First-principles data

With DFT-r2SCAN, we obtain for a neutral interstitial O atom ($\mathrm{O_{i}}$) in InAgZr$_{2}$ in P4/mmm, no. 123 (32-atom cell, from the pure elements) an E$_{form}$ of -3.71 eV.
With PET-OMat-S+D3(BJ) (machine-learned potential), we obtain for a neutral Nb-on-Te antisite ($\mathrm{Nb_{Te}}$) in NbTeBr$_{3}$ in P2/c, no. 13 (40-atom cell, from the pure elements) an E$_{form}$ of 0.65 eV.
With PET-OMAD-S (machine-learned potential), we obtain for a neutral Y-site vacancy ($\mathrm{V_{Y}}$) in SnPd$_{4}$YMg$_{2}$ in R$\bar{3}$m, no. 166 (32-atom cell, from the pure elements) an E$_{form}$ of 2.92 eV.
Calculations on a neutral S vacancy (next to 2 Mo and 1 Ti) in Ti2WMoS8 in Pmm2 (24-atom cell, from the pure elements) with optB88-vdW (remark: doubtful: it includes the strain energy of another functional's geometry) yield an E$_{form}$ of 2.56 eV.
With DFT-PBEsol, we obtain for a neutral Ag-on-Pd antisite ($\mathrm{Ag_{Pd}}$) in AgAu$_{3}$Pd$_{3}$ in P6$_{3}$/m, no. 176 (28-atom cell, from the pure elements) an E$_{form}$ of -0.16 eV.
With MACE-MPA-0 (machine-learned potential), we obtain for a neutral Pt-site vacancy ($\mathrm{V_{Pt}}$) in Pt$_{2}$Mo$_{5}$Nb in P$\bar{4}$m2, no. 115 (32-atom cell, from the pure elements) an E$_{form}$ of 3.54 eV.
With AM05, we obtain for a neutral Al-site vacancy ($\mathrm{V_{Al}}$) in Al$_{4}$AuPt in P4/mmm, no. 123 (24-atom cell, from the pure elements) (remark: doubtful: it includes the strain energy of another functional's geometry) an E$_{form}$ of 2.06 eV.
With PET-OMAD-S (machine-learned potential), we obtain for a neutral In vacancy in ZrIn6 in Fm-3m (28-atom cell, In-rich) an E$_{form}$ of 0.59 eV.
Calculations on neutral antisite Se on the Ge sublattice (Se_Ge) (next to 1 S) in Ge6SSeTe4 in Pm (24-atom simulation cell, with respect to the elemental phases) with BEEF-vdW (remark: doubtful: it includes the strain energy of another functional's geometry) yield an E$_{form}$ of 0.86 eV.
With DFT-r2SCAN, we obtain for a neutral As-on-Ca antisite ($\mathrm{As_{Ca}}$) in ScCaAsO in Pmma, no. 51 (32-atom cell, from the pure elements) an E$_{form}$ of 5.38 eV.
Calculations on a neutral Cl interstitial in Fr2MoOCl5 in I4mm (36-atom cell, from the pure elements) with r2SCAN+rVV10 yield an E$_{form}$ of 1.19 eV.
With DFT-HSE06, we obtain for a neutral Sb-site vacancy ($\mathrm{V_{Sb}}$) in Zr$_{5}$Sb$_{3}$Se in P6$_{3}$/mcm, no. 193 (36-atom cell, from the pure elements) (remark: doubtful: it includes the strain energy of another functional's geometry) an E$_{form}$ of 3.23 eV.